Crystal & Space group & System & Functional & Remark & Result \\
\hline
Lu4Zr3O12 & P1 & interstitial Zr & r2SCAN with HSE06 band edges & - & transition level above valence band (+4/+3) 3.62 eV; transition level below conduction band (+4/+3) 2.33 eV; transition level above valence band (+3/+2) 3.84 eV; transition level below conduction band (+3/+2) 2.11 eV; transition level above valence band (+2/+1) 4.23 eV; transition level below conduction band (+2/+1) 1.72 eV \\
wurtzite BeO & P63mc & vacancy of Be next to interstitial H & HSE & - & transition level above valence band (+1/0) 0.88 eV; transition level below conduction band (+1/0) 8.70 eV; transition level above valence band (0/-1) 1.56 eV; transition level below conduction band (0/-1) 8.01 eV; transition level above valence band (-1/-3) 7.87 eV; transition level below conduction band (-1/-3) 1.71 eV \\
YPtSb & F-43m & Sb vacancy & r2SCAN with HSE06 band edges & further charges may be stable & transition level above valence band (+1/0) 0.12 eV; transition level below conduction band (+1/0) 0.67 eV; transition level above valence band (0/-1) 0.59 eV; transition level below conduction band (0/-1) 0.20 eV \\
La1 O9 Ta3 & Pnma & missing oxygen atom (V_O), on the 8d position, fractional coordinates 0.03, 0.03, 0.16 & DD-RSH-CAM & - & transition level above valence band (+2/0) 4.36 eV; transition level below conduction band (+2/0) 0.92 eV \\
bulk Janus 2H-molybdenum sulfide selenide & - & selenium antisite on the molybdenum site (Se_Mo) & HSE & - & transition level above valence band (0/-1) 0.73 eV; transition level below conduction band (0/-1) 0.63 eV \\
Ag1 In2 P1 Se2 & I-4m2 & hydrogen at an interstitial site (H_i) & r2SCAN+rVV10 with HSE06 band edges & - & transition level above valence band (+1/0) 0.85 eV; transition level below conduction band (+1/0) 0.01 eV \\
Ca2 O3 Zn1 & Cmc2_1 & oxygen interstitial (O_i) & HSE & - & transition level above valence band (+1/0) 0.15 eV; transition level below conduction band (+1/0) 3.92 eV; transition level above valence band (0/-1) 1.99 eV; transition level below conduction band (0/-1) 2.08 eV; transition level above valence band (-1/-2) 2.32 eV; transition level below conduction band (-1/-2) 1.75 eV \\
F1 La3 Mo4 O16 & P-1 & fluorine antisite on the oxygen site (F_O), 2i site at (0.45, 0.83, 0.0) & r2SCAN with HSE06 band edges & - & transition level above valence band (+1/0) 4.00 eV; transition level below conduction band (+1/0) 1.09 eV; transition level above valence band (0/-1) 4.65 eV; transition level below conduction band (0/-1) 0.44 eV \\